Calculated properties

[r2SCAN+rVV10] previously adsorbate-free (10-10) face of AlN loaded with 4.3 HCl per square nanometer, cell area 0.93 nm²: avg. Bader partial charge prior to modification, surface Al binding 1 added Cl = 2.43 e, mean Bader charge of surface Al bonded to 1 added Cl, after modification = 2.50 e, pre-modification average Al–N back-bond distance (bonds that remain unbroken) at surface Al sites that bind 1 added Cl = 1.810 angstrom, average length of the unbroken Al–N back bonds after surface modification, for surface Al atoms with 1 added Cl attached = 1.884 angstrom
[r2SCAN+rVV10] HCl-treated amorphous Al2O3 (bare before treatment, 2.7 HCl/nm² adsorbed), cell area 1.11 nm² (remark: a rebuilt layer, which a real surface needn't reach; one patch of a glass that a learned potential made): avg. Bader partial charge prior to modification, surface O binding 1 added H = -1.68 e, mean Bader charge of surface O bonded to 1 added H, after modification = -1.53 e, pre-modification average O–Al back-bond distance (bonds that remain unbroken) at surface O sites that bind 1 added H = 1.703 angstrom, average length of the unbroken O–Al back bonds after surface modification, for surface O atoms with 1 added H attached = 1.825 angstrom
[r2SCAN+rVV10] surface of amorphous HfO2, initially clean, on which O atoms at an areal density of 0.8 nm⁻² have each been replaced with 2 Cl, cell area 1.20 nm² (remark: one patch of a glass that a learned potential made): avg. Bader partial charge prior to modification, surface Hf binding 1 added Cl = 2.68 e, mean Bader charge of surface Hf bonded to 1 added Cl, after modification = 2.68 e, pre-modification average Hf–O back-bond distance (bonds that remain unbroken) at surface Hf sites that bind 1 added Cl = 2.149 angstrom, average length of the unbroken Hf–O back bonds after surface modification, for surface Hf atoms with 1 added Cl attached = 2.118 angstrom
[r2SCAN+rVV10] rearranged OH-terminated amorphous SiO2 after adsorption of 5.5 HCl/nm², cell area 1.45 nm² (remark: a rebuilt layer, which a real surface needn't reach; one patch of a glass that a learned potential made): avg. Bader partial charge prior to modification, surface Si binding 1 added Cl = 3.35 e, mean Bader charge of surface Si bonded to 1 added Cl, after modification = 3.29 e, pre-modification average Si–O back-bond distance (bonds that remain unbroken) at surface Si sites that bind 1 added Cl = 1.633 angstrom, average length of the unbroken Si–O back bonds after surface modification, for surface Si atoms with 1 added Cl attached = 1.615 angstrom